Crystal & Symmetry & Case & Theory & Remark & Result & expt. \\
\hline
La$_{3}$Dy$_{3}$Cu$_{2}$Si$_{2}$S$_{14}$ & P3 & - & r2SCAN+rVV10 & - & mean atomic volume 21.0 Å^3/atom & - \\
titanium(IV) iodate (Ti(IO$_{3}$)$_{4}$) & P$\bar{1}$ & - & r2SCAN+rVV10 & - & magnetic moment 0.00 μ_B/atom & - \\
CaAu$_{2}$O$_{2}$ (101) surface & I4$_{1}$/amd & - & r2SCAN+rVV10 & perhaps lowered by a distortion & E$_{surf}$ 0.75 J m-2 & - \\
BiAuO$_{2}$ & C2/c & - & HSE & - & magnetic moment 0.00 μ_B/atom & - \\
PdTi$_{5}$Te$_{10}$ & Cm & - & r²SCAN & - & magnetic moment 0.00 μ_B/atom & - \\
Y$_{5}$Os$_{3}$ & P4/ncc & - & r²SCAN & - & E$_{form}$ -0.17 eV/atom & - \\
Er2RhSi3 & Fddd & (011) surface & r²SCAN & - & E$_{surf}$ 1.30 J m-2 & - \\
titanium dioxide (TiO$_{2}$) & Imma & - & r2SCAN+U & - & ρ$_{calc}$ 2.63 g/cc; energy relative to the most stable decomposition products 77 meV atom⁻¹ & TiO2 (rutile, P42/mnm): density = 4.26 g/cm³ (white pigment) \\
Ba$_{3}$RuO$_{6}$ & P2$_{1}$/c & - & r2SCAN+rVV10 & - & compression modulus 100 GPa & - \\
Co9S4 & I4/m & - & r²SCAN & - & max. atomic moment 2.00 μ_B; magnetic polarization J 0.00 T; spin polarization ratio at the Fermi energy (absolute value) 0.00 %; energy by which FM order is favored over the best competing order -50 meV per magnetic atom & - \\
Ni$_{8}$Pt$_{8}$B (111) surface & I4/mmm & - & PET-MAD, on structures that it relaxed and DFT didn't & on the B side of (111), with the saddle 0.30 eV below the gas & activation energy for dissociative chemisorption of H$_{2}$O(g) (ML potential energies and geometries) 0.00 eV & - \\
V16Mo16O87Se & Cm & - & HSE & - & calculated band gap in the presence of spin-orbit coupling 1.23 eV & - \\
Pb$_{3}$Se$_{2}$S & Cmcm & - & r2SCAN+rVV10 & - & ρ$_{calc}$ 8.15 g/cc; energy relative to the most stable decomposition products 33 meV atom⁻¹; E$_{coh}$ 3.60 eV/atom & - \\
ordered BeGe$_{0.5}$Si$_{0.5}$N$_{2}$ & Pc & B on the Si site & r2SCAN, against HSE06's band edges & - & depth of the donor charge transition level from the CBM 5.06 eV; E$_{A}$ − E$_{V}$ for B 1.01 eV; energy separation between the deepest defect level and the nearest band edge 1.01 eV & - \\
MgNi$_{8}$Zn$_{10}$Ga$_{2}$Ge$_{3}$ & Cm & - & r2SCAN+rVV10 & - & ρ$_{calc}$ 8.01 g/cc; energy relative to the most stable decomposition products 38 meV atom⁻¹; E$_{coh}$ 3.42 eV/atom; density of states at the Fermi level 0.32 per eV per atom & - \\
SrPt$_{3}$O$_{6}$ & Cmmm & - & r²SCAN & - & magnetic moment 0.00 μ_B/atom & - \\
ZrTa$_{2}$O$_{7}$ & C2/c & - & HSE & - & calculated energy gap 4.89 eV & - \\
La$_{2}$UO$_{3}$Te$_{2}$ & P4/nmm & - & r²SCAN & - & modulus of elasticity in shear 41 GPa; tensile modulus 105 GPa & - \\
Co$_{3}$Al$_{2}$Ge$_{4}$ & P$\bar{3}$m1 & - & r²SCAN & - & calculated energy gap 0.00 eV & - \\
Ca8Au3Si12 & P2 & - & r²SCAN & - & ρ$_{calc}$ 4.17 g/cc; energy relative to the most stable decomposition products 75 meV atom⁻¹; E$_{coh}$ 4.18 eV/atom; density of states at the Fermi level 0.41 per eV per atom & - \\
ordered Sn$_{0.25}$Ge$_{0.5}$Si$_{0.25}$ & C2/c & - & r²SCAN & - & mean atomic volume 24.8 Å^3/atom & - \\
MnNi$_{2}$InN & P$\bar{3}$m1 & - & r²SCAN & - & E$_{form}$ -0.21 eV/atom & - \\
MoCrAl$_{3}$Si & Pc & - & r²SCAN & - & E$_{form}$ -0.24 eV/atom & - \\
monoclinic K$_{1.5}$Na$_{0.5}$SeO$_{4}$ (310) surface & - & - & r²SCAN & - & ionization potential (IP) 6.84 eV & - \\